Simulation summary

| Crystal | System | Functional | Remark | Result |
|---|---|---|---|---|
| isolated neutral Tc–Ba atom pair | lowest state found, impact parameter b = 0, vs. Ecm | scalar-relativistic ωB97M-V | not checked against measurements | r_min(E = 1 eV) 1.966 Å; r_min(E = 3 eV) 1.859 Å; r_min(E = 10 eV) 1.683 Å; r_min(E = 30 eV) 1.480 Å; r_min(E = 100 eV) 1.221 Å; r_min(E = 300 eV) 0.975 Å |
| an isolated pair of neutral Cr and Cu atoms | lowest electronic state found, head-on collision, by centre-of-mass energy | scalar-relativistic r2SCAN | not checked against measurements | r_min(E = 1 eV) 1.751 Å; r_min(E = 3 eV) 1.629 Å; r_min(E = 10 eV) 1.417 Å; r_min(E = 30 eV) 1.191 Å; r_min(E = 100 eV) 0.939 Å; r_min(E = 300 eV) 0.720 Å |
| an isolated pair of neutral In and Hf atoms | lowest electronic state found, head-on collision, by centre-of-mass energy | scalar-relativistic ωB97M-V | not checked against measurements | r_min(E = 300 eV) 0.971 Å; r_min(E = 1000 eV) 0.731 Å; r_min(E = 3000 eV) 0.538 Å |
| isolated neutral In–Re atom pair | lowest state found, impact parameter b = 0, vs. Ecm | scalar-relativistic Hartree-Fock | not checked against measurements; lacks spin-orbit coupling, which matters here | r_min(E = 3 eV) 2.169 Å; r_min(E = 10 eV) 1.853 Å; r_min(E = 30 eV) 1.570 Å; r_min(E = 100 eV) 1.254 Å |
| isolated neutral H–Ta atom pair | lowest state found, impact parameter b = 0, vs. Ecm | scalar-relativistic MP2 | not checked against measurements; lacks spin-orbit coupling, which matters here | r_min(E = 1 eV) 1.220 Å; r_min(E = 3 eV) 1.132 Å; r_min(E = 10 eV) 0.962 Å; r_min(E = 30 eV) 0.760 Å; r_min(E = 100 eV) 0.541 Å |
| an isolated pair of neutral Ti and I atoms | lowest electronic state found, head-on collision, by centre-of-mass energy | scalar-relativistic ωB97M-V | not checked against measurements | r_min(E = 1000 eV) 0.613 Å; r_min(E = 3000 eV) 0.4279 Å |
| an isolated pair of neutral Xe and Pb atoms | lowest electronic state found, head-on collision, by centre-of-mass energy | scalar-relativistic ωB97M-V | not checked against measurements | r_min(E = 300 eV) 1.063 Å; r_min(E = 1000 eV) 0.794 Å; r_min(E = 3000 eV) 0.581 Å |
| isolated neutral Fe–Kr atom pair | lowest state found, impact parameter b = 0, vs. Ecm | scalar-relativistic PBE0 | not checked against measurements | r_min(E = 1 eV) 2.247 Å; r_min(E = 3 eV) 1.908 Å; r_min(E = 10 eV) 1.589 Å; r_min(E = 30 eV) 1.311 Å; r_min(E = 100 eV) 1.028 Å; r_min(E = 300 eV) 0.801 Å |